Calculated properties

At the r²SCAN level, Pd₂CuH₃ in Immm shows a density of 9.19 g/cm³, a cohesive energy of 3.20 eV/atom and a states at Fermi level of 0.148 per eV per atom.
According to LDA, PdGaSi in F-43m has a density of 7.06 g/cm³ and a states at Fermi level of 0.28 per eV per atom.
According to r²SCAN, BaCeN₂ in P6₃/mmc has a density of 6.88 g/cm³ and a cohesive energy of 5.17 eV/atom.
At the r2SCAN+rVV10 level, NaPr2Br6 in P-3 shows a density of 5.19 g/cm³, an energy above competing phases of 61 meV/atom and a states at Fermi level of 0.23 per eV per atom.
At the r²SCAN level, SrMgPd in P4/nmm shows a density of 4.71 g/cm³, an energy above competing phases of 8 meV/atom, a cohesive energy of 3.06 eV/atom and a states at Fermi level of 0.37 per eV per atom.
At the PBEsol level, Y₂ScIrCl₃ in P2₁/m shows a density of 5.05 g/cm³ and a states at Fermi level of 0.49 per eV per atom.
Experimentally, LiAlO2 (R-3m) has a density of 3.401 g/cm³ (α). At the r²SCAN level, α-LiAlO₂ in R-3m shows a density of 3.42 g/cm³, an energy above competing phases of -83 meV/atom and a cohesive energy of 5.68 eV/atom.
At the r²SCAN level, K2Mg3AgSb3 in P-6 shows a density of 4.10 g/cm³, an energy above competing phases of 31 meV/atom and a cohesive energy of 2.50 eV/atom.
At the r2SCAN+rVV10 level, LiBa₂CuAs₂ in P-6m2 shows a density of 5.35 g/cm³, an energy above competing phases of 27 meV/atom and a cohesive energy of 3.75 eV/atom.
At the r²SCAN level, CsVWO₆ in Fddd shows a density of 4.89 g/cm³, an energy above competing phases of 28 meV/atom and a cohesive energy of 5.82 eV/atom.
According to r²SCAN, Sr₂ZrGeO₆ in I4/m has a density of 5.82 g/cm³, an energy above competing phases of 3 meV/atom and a cohesive energy of 6.07 eV/atom.
According to r²SCAN, Hg3Ge3Si5O17 in P1 has a density of 4.15 g/cm³ and a cohesive energy of 5.19 eV/atom.
According to r2SCAN+rVV10, Ga₂AlO₂ in P-3m1 has a density of 5.47 g/cm³, a cohesive energy of 5.04 eV/atom and a states at Fermi level of 0.128 per eV per atom.
According to PBEsol, Rh₃BeH in P4/mmm has a density of 10.51 g/cm³ and a states at Fermi level of 1.01 per eV per atom.
At the r2SCAN+rVV10 level, Rb₂CaH₄ in I4/mmm shows a density of 2.45 g/cm³, an energy above competing phases of 7 meV/atom and a cohesive energy of 2.34 eV/atom.
According to r²SCAN, Tl₃Sb in I4/mmm has a density of 10.00 g/cm³ and a states at Fermi level of 0.408 per eV per atom.
At the r²SCAN level, Ca₃Sb₂ in P-3m1 shows a density of 3.55 g/cm³, an energy above competing phases of 21 meV/atom and a cohesive energy of 3.47 eV/atom.
As measured, IrGe1.5S1.5 (alloy, skutterudite-type) has a density of 8.12 g/cm³ (298 K, X-ray diffraction). At the r²SCAN level, ternary skutterudite Ge3Ir2S3 in R-3 shows a density of 8.01 g/cm³, an energy above competing phases of -104 meV/atom and a cohesive energy of 4.93 eV/atom.
At the r2SCAN+rVV10 level, CsPd₂Bi₂ in I4/mmm shows a density of 8.41 g/cm³, an energy above competing phases of 73 meV/atom, a cohesive energy of 3.28 eV/atom and a states at Fermi level of 0.57 per eV per atom.
Experimentally, Cs2NaInF6 (Fm-3m) has a density of 4.87 g/cm³ (K2NaCrF6 type, X-ray density). According to r2SCAN+rVV10, double perovskite Cs₂NaInF₆ has a density of 5.02 g/cm³, an energy above competing phases of -48 meV/atom and a cohesive energy of 4.14 eV/atom.
When RhO2 (P42/mnm) is measured, the density is 7.19 g/cm³. At the r²SCAN level, RhO₂ in Pa-3 shows a density of 7.89 g/cm³, an energy above competing phases of 56 meV/atom, a cohesive energy of 4.61 eV/atom and a states at Fermi level of 0.33 per eV per atom.
At the r²SCAN level, AcWN₃ in R3c shows a density of 11.07 g/cm³, an energy above competing phases of -81 meV/atom and a cohesive energy of 6.37 eV/atom.
According to r²SCAN, Li₄Pd₂SiAs in P-4m2 has a density of 5.33 g/cm³, an energy above competing phases of 134 meV/atom, a cohesive energy of 3.37 eV/atom and a states at Fermi level of 0.32 per eV per atom.
At the r²SCAN level, Li₂SrOBr₂ in Cmc2₁ shows a density of 3.34 g/cm³, an energy above competing phases of 99 meV/atom and a cohesive energy of 3.86 eV/atom.